1. Ta2B [I4/mcm]: r2SCAN shear elastic modulus 194 GPa, E-modulus 466 GPa
2. PtCoO2(0001) (R-3m)/BeAl2O4(010) (Pnma) junction: r2SCAN+rVV10 (remark: this method failed a lab check: work of separation) work per unit area to separate the interface into two free surfaces 1.96 J/m2
3. Fe3CoB4 [Pm]: r2SCAN theoretical density 7.03 g/cc, decomposition energy (negative if stable) 30 meV/atom, cohesive energy Ec 5.68 eV atom⁻¹, DOS(EF) 0.41 per eV per atom
4. Pd2B(010) (Pnnm)/Ca4Bi2O(001) (I4/mmm) junction: r2SCAN+rVV10 (remark: this method failed a lab check: work of separation) work per unit area to separate the interface into two free surfaces 1.72 J/m2